Within HSE, RhRuZr₆ in I4/mmm (under biaxial strain of -3.6% in the (001) plane, other dimensions fixed) is found to have a calculated band gap of 0.0 eV.
Ag₃PSe₄ in P4̄3m was studied in MACE-MPA-0 (machine-learned potential), where its shear modulus (Hill average) equals 10.25 GPa, its Young's modulus (Hill average) equals 28.43 GPa, its elastic constant C11 equals 52.02 GPa, its elastic constant C12 equals 37.04 GPa, its elastic constant C44 equals 12.65 GPa and its Poisson's ratio (Hill average) equals 0.387.
inverse spinel Ga₂NiO₄ in Imma was studied in HSE, where its largest spin moment on one atom equals 1.698 μB and its median energy of the optical transitions equals 10.99 eV.
Within r²SCAN+SOC, MnBO₃ in R3̄c is found to have a largest spin moment on one atom of 3.872 μB and a largest orbital moment on one atom, in size of 0.014 μB.
Within HSE, WHf₂C₂N in Imm2 is found to have a volume of 11 Å³/atom.
Ag₄Au in I4/m was studied in SevenNet-l3i5 (machine-learned potential), where its volume equals 18 Å³/atom.
Ga2Al2BAs5 in Cm (Cm order with 58% unlike pairs) was studied in r²SCAN, where its volume equals 21 Å³/atom.
Within r²SCAN, Cr₂Y₂C₃ in C2/m (ε_biax = -1% in the (001) plane) is found to have a density of states within about 0.2 eV of the Fermi level of 0.609 states/eV per atom, an energy relative to the unstrained cell of 2.286 meV/atom and a mean in-plane stress, positive in tension of -2.842 GPa.
AlIrCo in F4̄3m was studied in PBEsol+DMFT, where its largest lasting moment of a d shell in the paramagnet equals 1.669 μB, its largest instantaneous moment of a d shell equals 1.936 μB and its mass enhancement of the quasiparticles equals 6.279.
ordered Y₂Sn₂.₅Ge₀.₅ in C2/m was studied in GGA-PBEsol, where its formation energy equals -0.7 eV/atom.
Within B1WC, MgNa₂GeS₄ in I4̄2m is found to have a volume of 20 Å³/atom.
ReMo₄S₆Te₄ in R3m was studied in r²SCAN+D3(BJ), where its density of states within about 0.4 eV of the Fermi level equals 0.271 states/eV per atom.
Bi₂Lu₂Cs₂S in I4/mmm (+2.4% strain along [100], no Poisson relaxation) was studied in r²SCAN, where its mean distance to the nearest neighbour equals 3.078 Å, its shortest distance from S to its first shell of neighbours equals 2.590 Å and its longest distance from S to its first shell of neighbours equals 2.652 Å.
Within r²SCAN, LaCo2P in Cmmm (no spin) (remark: doubtful: it includes the strain energy of another functional's geometry) is found to have an energy relative to the ferromagnetic start of 22.77 meV per Co atom.
Ni5GeSi in P4/mmm (+2% biaxial strain in the (110) plane) was studied in r²SCAN, where its strain normal to the (110) plane equals -1.615 %.
Within r²SCAN, CrSn2O6 in P42/mnm (remark: doubtful) is found to have a reflectance at 589 nm of 12.86 % and an extinction coefficient at 589 nm of 0.443.